At the rev-vdW-DF2 level, Al(CH3) adsorbed on the Al/Ir-terminated (110) surface of IrAl precovered with Al at 9.8 nm⁻² (lateral cell area: 1.02 nm²) (remark: an adsorbed state may be short-lived; the search may have missed a lower arrangement of the layer) shows a nearest surface Ir distance from adsorbate Al of 2.46 Å, a d_min(Al_ads-Al_surf) of 2.69 Å, a length of the Al–C bond in the adsorbed state of 1.98 Å and a longest C–H bond in the adsorbed species of 1.11 Å.